First-principles data

- HgZnBe2Se4 [I-4]: mTASK direction-averaged hole mass mh (harmonic mean) 0.373 m_e
- Ni2B [I4/mcm], under 3 GPa: DFT-PBEsol density of states within about 0.2 eV of the Fermi energy 0.600 states/eV per atom
- Ir2WV [Cmmm]: TPSS cell volume per atom 14.3 Å^3/atom
- Al3Ni4Ru2Ge3 [I4/mmm]: DFT-HSE06 density of states within about 0.4 eV of the Fermi energy 0.264 states/eV per atom, isotropic shear modulus μ (Hill approximation) 72.51 GPa, modulus of elasticity (Hill average) 192.9 GPa, maximum zone-centre vibrational frequency of the computational cell 344.8 1/cm, Poisson's ratio (Voigt–Reuss–Hill average) 0.331, longitudinal sound speed in the polycrystalline material 5.890 km s⁻¹
- In2Sc2Y3N7 [I4/mmm]: DFT-r2SCAN direction-averaged hole mass mh (harmonic mean) 0.404 m_e
- Au2K3CsSb2 [Pm]: r²SCAN+D3(BJ)-ATM (remark: doubtful) mean electronic dielectric constant ε∞ 6.687, n_avg (long-wavelength limit, mean over directions) 2.586
- Cd2SnSSe2 [P3m1], on the lattice of Cd2ZnSSe2: DFT-r2SCAN theoretical band gap Eg 0.71 eV
- AuTi2B2 [Cmmm]: DFT-PBEsol density of states within about 0.2 eV of the Fermi energy 0.378 states/eV per atom, isotropic shear modulus μ (Hill approximation) 137.8 GPa, modulus of elasticity (Hill average) 338.9 GPa, orientationally averaged unscreened plasma frequency 4.057 eV, product of resistivity and electron mean free path, averaged over directions 14.22 10⁻¹⁶ Ω m², Poisson's ratio (Voigt–Reuss–Hill average) 0.230
- SnAu2MgBa [I-4m2]: TPSS (remark: doubtful: it includes the strain energy of another functional's geometry) formation energy per atom -0.60 eV per atom
- GaZnIr2 [P4/mmm]: mBEEF cell volume per atom 13.3 Å^3/atom
- AlIn4P5 [Imm2]: DFT-r2SCAN (remark: without LO-TO splitting) highest Γ-point phonon frequency 417 1/cm
- Sc2InGaO6 [P-3m1], at 1.5 GPa: r²SCAN+D3(BJ) theoretical band gap Eg 2.88 eV
- Sn5S2Se2Te [R3m], +1.2% (10-10) biaxial strain: PET-OMat-S (machine-learned potential) minimum optical phonon frequency ω_min at the Γ point (imaginary modes negative) 25.94 1/cm
- orthorhombic NiGe, ε = +2% along [001], all other strain components zero: DFT-HSE06 (remark: without LO-TO splitting) highest Γ-point phonon frequency 268 1/cm
- Cd2KCsCl4Br2 [I4/mmm]: rev-vdW-DF2 (remark: doubtful: the cell and its end members may not have kept one structure) ΔE_mix vs. P4/mmm CsCdCl2Br and P4/mmm KCdCl2Br 1.778 meV atom⁻¹
- Mo2VNb [Fm-3m]: DFT-PBEsol second-order elastic constant C44 63.28 GPa, Poisson's ratio (Voigt–Reuss–Hill average) 0.343, longitudinal sound speed in the polycrystalline material 6.142 km s⁻¹, polycrystalline transverse sound velocity 3.005 km s⁻¹, Debye temperature ΘD from the average sound velocity 405.9 K
- MgRb2GeO4 [I-4]: DFT-r2SCAN formation energy per atom -2.18 eV per atom
- AgBaO2 [Cmcm]: r²SCAN+D3(BJ) formation energy per atom -1.47 eV per atom
- RhIn2 [Fm-3m]: DFT-r2SCAN (remark: without LO-TO splitting) highest Γ-point phonon frequency 164 1/cm
- KNO2 [Imm2]: DFT-HSE06 theoretical lowest direct bandgap 4.667 eV
- CdSiAsP [I212121]: DFT-r2SCAN static k value 12.9
- Bi2Ag2S3Se [C2]: DFT-r2SCAN me* 0.22 m_e
- Mo2NbSe2Te4 [P3m1], -1.5% (0001) biaxial strain: HISS+SOC density of states within about 0.2 eV of the Fermi energy 0.275 states/eV per atom
- Zn4CoMn [P4/mmm], uniaxial [100] strain of -2%: PET-OMat-S (machine-learned potential) cell volume per atom 13.3 Å^3/atom
- MgZnAl [Cmcm]: DFT-PBEsol bulk elastic modulus 60 GPa
- TiZr2Se3Te3 [P3m1]: r²SCAN+rVV10 density of states within about 0.2 eV of the Fermi energy 0.247 states/eV per atom, isotropic shear modulus μ (Hill approximation) 21.56 GPa, modulus of elasticity (Hill average) 52.38 GPa, second-order elastic constant C11 93.46 GPa, second-order elastic constant C12 20.09 GPa, second-order elastic constant C13 9.79 GPa
- Pb2Na2Se3 [C2/m]: DFT-PBEsol minimum optical phonon frequency ω_min at the Γ point (imaginary modes negative) 47.34 1/cm, mean electronic dielectric constant ε∞ 7.800, n_avg (long-wavelength limit, mean over directions) 2.793
- AlAgSiSe4 [I-4]: HSE12 theoretical band gap Eg 3.22 eV
- InCdRbI6 [P312]: DFT-r2SCAN static k value 8.1
- InPbSnI7 [Cm]: HSEsol theoretical band gap Eg 2.06 eV
- NiCoHfSi3 [R3m], under 2 GPa: DFT-r2SCAN density of states within about 0.2 eV of the Fermi energy 0.313 states/eV per atom
- Zn2GeSiAs4 [I-42m]: HISS me* 0.16 m_e